Computed values

Calculations on Ag<sub>2</sub>HgO<sub>2</sub> (P4<sub>1</sub>2<sub>1</sub>2, No. 92) with r2SCAN yield a net magnetization of 0.00 μB per atom.

With r2SCAN, we obtain for LaCrSe<sub>3</sub> (Pnma, No. 62) a net magnetization of 0.00 μB per atom.

With r2SCAN, we obtain for LiAgHgO<sub>2</sub> (Cc, No. 9) a net magnetization of 0.00 μB per atom.

Calculations on Li<sub>2</sub>FeNbO<sub>6</sub> (R3, No. 146) with PBE yield a net magnetization of 0.00 μB per atom.

Calculations on Eu(PF<sub>6</sub>)Cl (P6<sub>3</sub>/mmc, No. 194) with r2SCAN+rVV10 (remark: the magnetic order is undecided) yield a net magnetization of 0.78 μB per atom.

Calculations on Cs<sub>2</sub>LiAlI<sub>6</sub> (Fm-3m, No. 225) with r2SCAN+rVV10 yield a net magnetization of 0.00 μB per atom.

Calculations on NiCo<sub>2</sub>O<sub>4</sub> (Imma, No. 74) with r2SCAN yield a net magnetization of 0.29 μB per atom. As measured, NiCo2O4 (spinel, Fd-3m) has a saturation moment per atom of 0.179 μB.

Calculations on K<sub>4</sub>PtH<sub>2</sub> (R-3m, No. 166) with HSE06 yield a net magnetization of 0.00 μB per atom.

Calculations on Ra<sub>2</sub>AcSbO<sub>6</sub> (R-3, No. 148) with HSE06 yield a net magnetization of 0.00 μB per atom.

Calculations on Pd<sub>3</sub>H<sub>2</sub> (P-3m1, No. 164) with r2SCAN yield a net magnetization of 0.00 μB per atom.

Calculations on CrNiSi (Cmcm, No. 63) with r2SCAN yield a net magnetization of 0.00 μB per atom.

Calculations on KTl<sub>4</sub>AgS<sub>3</sub> (Cm, No. 8) with r2SCAN+rVV10 yield a net magnetization of 0.00 μB per atom.

Calculations on wilkmanite (Ni3Se4) (C2/m) with r2SCAN+rVV10 yield a net magnetization of 0.06 μB per atom.

Calculations on EuMg<sub>2</sub> (P6/mmm, No. 191) with PBE yield a net magnetization of 0.00 μB per atom.

Calculations on Ba<sub>3</sub>HfSn<sub>2</sub>O<sub>9</sub> (P-3m1, No. 164) with r2SCAN yield a net magnetization of 0.00 μB per atom.

With r2SCAN, we obtain for KBaHgBi (F-43m) a net magnetization of 0.00 μB per atom.

Calculations on AlZr<sub>2</sub>Te<sub>2</sub> (I4/mmm, No. 139) with PBE yield a net magnetization of 0.00 μB per atom.

With r2SCAN, we obtain for CoBe<sub>4</sub>Ga (F-43m, No. 216) a net magnetization of 0.00 μB per atom.

Calculations on Sn3Ir2Te3 (R-3) with PBE yield a net magnetization of 0.00 μB per atom.

With r2SCAN, we obtain for MnFeNi<sub>2</sub> (P4/mmm, No. 123) a net magnetization of 2.06 μB per atom.

With r2SCAN, we obtain for YbBi2O4Br (P4/mmm) a net magnetization of 0.00 μB per atom.

With r2SCAN, we obtain for Eu<sub>3</sub>V<sub>2</sub>O<sub>7</sub> (I4/mmm, No. 139) a net magnetization of 1.43 μB per atom.

With r2SCAN, we obtain for Rb<sub>3</sub>Nd<sub>2</sub>Ag<sub>3</sub>O<sub>6</sub> (R-3, No. 148) (remark: 4f moments left out) a net magnetization of 0.00 μB per atom.

With PBE, we obtain for Ni<sub>5</sub>Co<sub>4</sub>S<sub>8</sub> (F-43m, No. 216) a net magnetization of 0.00 μB per atom.

Calculations on K<sub>2</sub>NaMoF<sub>6</sub> (I4/m, No. 87) with PBE yield a net magnetization of 0.30 μB per atom.

With r2SCAN, we obtain for LaFeGe<sub>3</sub> (I4mm, No. 107) a net magnetization of 0.23 μB per atom.

Calculations on AlSiO<sub>2</sub>(PO<sub>4</sub>) (P1, No. 1) with r2SCAN yield a net magnetization of 0.00 μB per atom.

With r2SCAN+U, we obtain for NiMnTi₂O₆ (P1) a net magnetization of 0.30 μB per atom.

Calculations on CaZrNi<sub>2</sub>Sb<sub>2</sub> (I-42d, No. 122) with PBE yield a net magnetization of 0.00 μB per atom.

With r2SCAN+U+rVV10, we obtain for CsCrBrCl2 (I4/mcm) a net magnetization of 0.80 μB per atom.

Calculations on BaSn<sub>5</sub> (P6/mmm, No. 191) with LDA yield a net magnetization of 0.00 μB per atom.

Calculations on MnSe (Pm-3n) with r2SCAN yield a net magnetization of 0.00 μB per atom.